Computed values

Q: What does ωB97M-V/SMD//B3LYP-D4 with no outer waters give for [Ru(CH2N5)(OH)(H2O)4] (solvent: water) (octahedral, singlet, ligand bound by 1 ring N; ligand, in any protonation state: 5-aminotetrazolate)?
A: The partial charge on Ru from IAO population analysis is 0.85 e, the intrinsic atomic orbital charge on the 5-aminotetrazolate ligand is -0.67 e, the mean IAO charge of the aqua ligands is 0.13 e, the IAO fragment charge of the hydroxido ligand is -0.69 e and the net atomic charge of the most positive H from IAO population analysis is 0.430 e.